DFT results

crystal  space group  case  theory  remark  result
ZnWN2  P63/mmc  -  GGA-PBEsol  without LO-TO splitting  highest phonon wavenumber at q = 0 (without LO–TO splitting) 728 cm-1
NbW3Se5Te3  P3m1  +3% uniaxial strain along [0001], other dimensions held  r2SCAN+SOC  -  electronic DOS in a window of about ±0.4 eV centered on the Fermi energy 0.261 states/eV per atom
CH3Cl3Sn  Pnma  +2.4% shear strain between [001] and [010]  r2SCAN+D3(BJ)  -  conduction-band effective mass 0.74 m₀
PtCoCu2Al6  P3m1  -  MACE-MPA-0 (machine-learned potential)  -  min. optical phonon freq. at Γ (imag. as negative) 80.24 cm-1
Ti2NbMoSe8  Cm  +1% biaxial strain in the (100) plane  HSE06  -  calculated bandgap 0.00 eV
Ti2ZrTaW4Si4  Amm2  -  r²SCAN  -  crystallographic density D_x 11.04 g/cm^3; average nearest-neighbor distance 2.556 Å; lattice parameter a 8.685 Å; unit cell dimension b 5.015 Å; cell length c 8.392 Å; mean bond length between the Ti site and its 15 nearest neighbours 2.965 Å
Ni5In2Sn  I4/mmm  -  GGA-PBEsol  -  electronic DOS in a window of about ±0.2 eV centered on the Fermi energy 0.620 states/eV per atom
Ni2CuSe6  C2/m  +1% uniaxial strain along [010]  r²SCAN  doubtful: it relaxed to a cell whose proportions differ from the given one's by over 8%  atomic volume 19.0 Å3/atom